Computed values

We ran r2SCAN meta-GGA on Ag diffusing by the vacancy mechanism in hafnium diboride [P6/mmm, no. 191] (occupying the Hf lattice site, associated with a missing Hf atom) and found that its Q_Bader(Ag), lowest-energy state is 0.25 e, its μ(Ag) in the lowest-energy state is 0 Bohr magnetons, its defect relaxation volume in the ground state is -0.6 Å^3, its minimum Ag-B distance in the ground state is 2.33 angstrom and its minimum Ag-Hf distance in the ground state is 2.92 angstrom.
When a defect pair of Hf replacing Zr and Mg replacing Zr (Hf_{Zr}–Mg_{Zr}) in monoclinic zirconium oxide (charge -1, spin 1/2, about C1 symmetry, nucleus: O with 1 Hf at 2.05 Å and 2 Zr at 2.08 to 2.21 Å, 2.68 Å from the atom with the most spin) is calculated with HSE06 hybrid DFT (remark: this charge is never the stable one), the principal component of A(¹⁷O) with the smallest absolute value is -2.53 MHz, the ¹⁷O HFC principal value Aii (second largest in magnitude) is -2.93 MHz, the largest-magnitude principal value of the ¹⁷O hyperfine tensor is -30.9 MHz and the core-polarization contribution to the ¹⁷O isotropic hyperfine coupling constant is 7.83 MHz.